Simulation summary

formula & symmetry & system & theory & remark & result & observed \\
\hline
LiH$_{3}$N$_{3}$C$_{3}$O$_{3}$Cl & R3m & sulfur substitutional on chlorine, substituted fraction x = 1/4 & r2SCAN & - & total spin moment m$_{s}$ of the cell 1 μ_B; largest on-site spin moment 0.518 μ_B & - \\
ordered Ga$_{0.25}$Al$_{0.75}$P$_{0.5}$As$_{0.5}$ & R3m & neutral copper interstitial, periodic cell with 32 atoms & r2SCAN & - & maximum host-atom displacement Δr$_{max}$ 0.099 Å & - \\
LaCoC$_{2}$ (lanthanum cobalt carbide) & Amm2 & - & SevenNet-l3i5 (machine-learned potential) & - & ΔH$_{f}$ -0.3 eV/atom & - \\
SrNi$_{2}$ZnF$_{8}$ (strontium nickel zinc fluoride) & Cmmm & (100) slab, 10.2 Å thick film & WC & doubtful: it includes the strain energy of another functional's geometry & surface formation energy 0.6 J/m2 & - \\
Sc2Te3 & Fddd & (001) surface, 12.2 Å film & HSE06 & - & E$_{vac}$ − E$_{VBM}$ 5.4 eV & - \\
Ca$_{2}$RuH$_{6}$ (calcium ruthenium hydride) & Fm$\bar{3}$m & (111) slab, 8.2 Å thick film & evGW0@r2SCAN & doubtful & computed E$_{g}$ 4.4 eV & - \\
Bi$_{5}$SbSe$_{2}$Te$_{7}$ & Cm & 2D sheet, 1 ML & HSE06+D3 & - & computed E$_{g}$ 1.2 eV & - \\
Zn4SSe3 & I-42m & neutral Se vacancy (site 2 of 2), 32-atom cell, from the pure elements & HSE06 & doubtful: it includes the strain energy of another functional's geometry & defect formation energy 3.6 eV & - \\
Ti$_{2}$RuNi$_{2}$Al$_{5}$ intermetallic & P4/mmm & - & PBEsol & without LO-TO splitting & ω$_{max}$(Γ) 362 cm^-1 & - \\
Ba$_{2}$CuGa$_{3}$Ge$_{4}$ (barium copper gallium germanide) & C222 & silicon substitutional on gallium (4-fold site), substituted fraction x = 1/9 & SevenNet-0 (machine-learned potential) & doubtful: it relaxed to a cell whose proportions differ from the given one's by over 8% & substitution energy 0.6 eV & - \\
Ti$_{3}$CuGa$_{3}$ intermetallic & C2/m & neutral gallium vacancy defect (next to 4 Ga and 7 Ti), periodic cell with 42 atoms & HSE06 & - & D(E) averaged from about 0.4 eV below to about 0.4 eV above E$_{F}$ 0.504 states/eV per atom & - \\
ZrTi$_{2}$V$_{6}$Mn$_{3}$ intermetallic & Immm & - & mBEEF & - & ΔH$_{f}$ 0.0 eV/atom & - \\
Y$_{3}$Cu$_{4}$Si$_{2}$ (yttrium copper silicide) & C2/m & - & PBEsol & - & ΔH$_{f}$ -0.5 eV/atom & - \\
1T-SnSe2 & P-3m1 & - & HSE06 & - & computed max. energy gap near E$_{F}$ 1.306 eV; computed energy gap between occupied and unoccupied states 1.306 eV & band gap 1.02 eV \\
Hf$_{3}$Zr$_{2}$CN$_{4}$ & C2/m & neutral hafnium vacancy defect (site 1 of 2), periodic cell with 30 atoms & r2SCAN & - & D(E) averaged from about 0.4 eV below to about 0.4 eV above E$_{F}$ 0.223 states/eV per atom & - \\
Sr$_{2}$CoAuN (strontium cobalt gold nitride) & P4/mmm & - & r2SCAN+rVV10 & - & D(E) averaged from about 0.4 eV below to about 0.4 eV above E$_{F}$ 0.424 states/eV per atom & - \\
CaCu$_{2}$Al intermetallic & P6$_{3}$/mmc & (10$\bar{1}$0) slab, 7.3 Å thick film & LDA & - & D(E) averaged from about 0.2 eV below to about 0.2 eV above E$_{F}$ 0.572 states/eV per atom & - \\
Ba2GaSn6 & Fm-3m & Ge substituting for Ga, 1 in 4 & vdW-DF-cx & doubtful: it includes the strain energy of another functional's geometry & substitution energy 0.1 eV & - \\
Mg3Cd2Zn3O8 & Cm & Cl substituting for O (site 4 of 8), 1 in 16 & PBEsol & - & substitution energy 2.7 eV & - \\
AlB7N4P4 & Cm & sheet, 2 layers & rVV10 & - & D(E) averaged from about 0.2 eV below to about 0.2 eV above E$_{F}$ 0.059 states/eV per atom & - \\
magnesium germanium phosphide & I$\bar{4}$2d & nickel substitutional on germanium, substituted fraction x = 1/8 & PBEsol+DMFT & - & max. long-lived d moment (PM state) 0.156 μ_B; max. instantaneous d moment 0.931 μ_B & - \\
ordered SrS$_{0.2}$Se$_{0.8}$ & I4/mmm & (100) slab, 4.4 Å thick film & r2SCAN+SOC & - & surface formation energy 0.7 J/m2 & - \\
iron oxybromide & P2/c & neutral oxygen vacancy defect, periodic cell with 24 atoms & HSE12 & - & computed energy gap between occupied and unoccupied states 1.780 eV; total spin moment m$_{s}$ of the cell 0.000 μ_B; largest on-site spin moment 4.110 μ_B & - \\
zinc metasilicate ilmenite & - & - & rigid-ion Morse (force field) & - & elastic stiffness constant C$_{44}$ 64.24 GPa; ν$_{VRH}$ 0.321 & - \\
ordered WS$_{0.25}$Te$_{1.75}$ & P3m1 & antimony substitutional on tellurium (site 1 of 7), substituted fraction x = 1/28 & r2SCAN+rVV10 & - & length of lattice vector a 3.483 Å; c-axis lattice parameter 28.01 Å; mean dopant–neighbour distance over the 3 closest atoms 2.759 Å; volume change per atom -0.266 % & - \\
SrCa2CuF8 & P-1 & neutral Cu interstitial, 36-atom cell, from the pure elements & r2SCAN+D3(BJ)-ATM & - & defect formation energy 1.5 eV & - \\
LaAuSi & Cmcm & - & r2SCAN+D3(BJ)+SOC & - & computed E$_{g}$ 0.0 eV & - \\
YRh$_{5}$SnP$_{2}$ (yttrium rhodium tin phosphide) & P4/mmm & - & r2SCAN+SOC & - & D(E) averaged from about 0.4 eV below to about 0.4 eV above E$_{F}$ 0.388 states/eV per atom & - \\
Mg$_{2}$ScCu intermetallic & P4mm & - & vdW-DF-cx & doubtful: it includes the strain energy of another functional's geometry & ΔH$_{f}$ -0.1 eV/atom & - \\
Nb3MoN4 & Amm2 & C substituting for N (next to 1 Mo and 5 Nb), 25% C & r2SCAN & - & length of lattice vector a 2.952 Å; b-axis length 5.721 Å; c-axis lattice parameter 10.21 Å; mean dopant–neighbour distance over the 6 closest atoms 2.219 Å; volume change per atom 1.094 % & - \\
ilmenite-type zinc metastannate & R$\bar{3}$ & niobium substitutional on tin, substituted fraction x = 1/8 & r2SCAN & - & length of lattice vector a 5.316 Å; c-axis lattice parameter 14.08 Å; mean dopant–neighbour distance over the 6 closest atoms 2.020 Å; volume change per atom 0.801 % & - \\
ordered Ga$_{0.4}$Al$_{0.6}$N & R3m & neutral nitrogen vacancy defect (site 3 of 5), periodic cell with 40 atoms & r2SCAN+D3(BJ) & doubtful & total spin moment m$_{s}$ of the cell 0.125 μ_B; largest on-site spin moment 0.008 μ_B & - \\